| Crystal | Symmetry | Theory | Remark | Atomic volume [A^3/atom] |
|---|---|---|---|---|
| MgCd2HgSe4 | No. 121 | HSE06 | - | 28.4 |
| B2 CoAl | Pm-3m | PBEsol | - | 11.2 |
| Ca2CuAl3 | No. 194 | SevenNet-l3i5 (machine-learned potential) | - | 20.4 |
| Ag2HgBr4 | Fmm2 | PET-OMAD-S (machine-learned potential) | - | 31.0 |
| InGa3N2As2 | R3m | PET-MAD-S 1.6 (machine-learned potential) | - | 17.7 |
| YFe2CoC | No. 123 | r2SCAN | doubtful | 12.8 |
| Mg2Ni3P | No. 194 | PET-MAD-S 1.6 (machine-learned potential) | - | 12.5 |
| MgAgLa4HgSn | Pmmm | PBEsol | - | 28.4 |